## orthorhombic Ir4TiHfSc2(110) surface (Immm, orthorhombic)
PET-MAD, on structures that it relaxed and DFT didn't results
remark: on the HfTiIr2 side of (110), C next to Hf, Ir, Sc and Ti, O to Hf, Ir and Ti
machine-learned force field (MLFF) energy of side-by-side CO dissociation products at MLFF-optimized geometries: -3.04 eV